{"formula": "MgAl₄O₇", "sg": "C2/c", "case": "neutral Mg-site vacancy, 48 atoms per supercell", "xc": "TM", "remark": "doubtful", "total spin magnetic moment of the cell [Bohr magnetons]": 0.000, "highest spin moment of any atom [Bohr magnetons]": 0.547}
{"formula": "SnGeS₂Se₂", "sg": "P2₁/m", "case": "In-for-Sn substitution, substitution level 1/4", "xc": "HLE17", "remark": "doubtful: the moment doesn't fit the electron count, so bands are partly filled on this k-mesh", "total spin magnetic moment of the cell [Bohr magnetons]": 0.779, "highest spin moment of any atom [Bohr magnetons]": 0.199}
{"formula": "In₆Al₂P₅As₃", "sg": "P1", "case": "Sn-for-P substitution (site 3 of 5), substitution level 1/10", "xc": "DD-RSH-CAM", "remark": "doubtful", "total spin magnetic moment of the cell [Bohr magnetons]": 0.000, "highest spin moment of any atom [Bohr magnetons]": 0.000}
{"formula": "Sr₄Hf₃TiO₁₂", "sg": "P-1", "case": "N-for-O substitution (site 5 of 6), substitution level 1/24", "xc": "r²SCAN", "total spin magnetic moment of the cell [Bohr magnetons]": 1, "highest spin moment of any atom [Bohr magnetons]": 0.537}
{"formula": "pyrite-type plumbic oxide", "case": "Mg-for-Pb substitution, 25% Mg-doped", "xc": "GGA-PBEsol", "total spin magnetic moment of the cell [Bohr magnetons]": 2, "highest spin moment of any atom [Bohr magnetons]": 0.321}
{"formula": "tetragonal WO3", "sg": "P4/ncc", "case": "Zn substituting for W, 1 in 8", "xc": "BLYP", "remark": "doubtful: a missing or small moment may come from starting with too little spin, or none", "total spin magnetic moment of the cell [Bohr magnetons]": 0.000, "highest spin moment of any atom [Bohr magnetons]": 0.000}
{"formula": "chalcopyrite CuInS2", "sg": "I-42d", "case": "Ru substituting for In, 1 in 8", "xc": "GGA-PBEsol", "total spin magnetic moment of the cell [Bohr magnetons]": 0.926, "highest spin moment of any atom [Bohr magnetons]": 0.470}
{"formula": "thortveitite (Sc2Si2O7)", "sg": "C2/m", "case": "Ni substituting for Sc, 1 in 6", "xc": "r²SCAN", "total spin magnetic moment of the cell [Bohr magnetons]": 3.001, "highest spin moment of any atom [Bohr magnetons]": 2.019}
{"formula": "CaCu₂O₄", "sg": "Pmna", "case": "P-for-O substitution (site 1 of 2), substitution level 1/16", "xc": "DFT-LDA", "total spin magnetic moment of the cell [Bohr magnetons]": 1, "highest spin moment of any atom [Bohr magnetons]": 0.439}
{"formula": "Al₈PAs₃Sb₄", "sg": "Pm", "case": "neutral Sb-site vacancy (site 4 of 4), 32 atoms per supercell", "xc": "vdW-DF-cx", "remark": "doubtful", "total spin magnetic moment of the cell [Bohr magnetons]": 0.333, "highest spin moment of any atom [Bohr magnetons]": 0.024}
{"formula": "ilmenite-type MgGeO3", "sg": "R-3", "case": "Mo substituting for Mg, 1 in 8", "xc": "r2SCAN+rVV10", "total spin magnetic moment of the cell [Bohr magnetons]": 2.074}
{"formula": "CsAlCl4", "sg": "Pnma", "case": "S substituting for Cl (site 1 of 3), 1 in 32", "xc": "GGA-PBEsol", "total spin magnetic moment of the cell [Bohr magnetons]": 1, "highest spin moment of any atom [Bohr magnetons]": 0.507}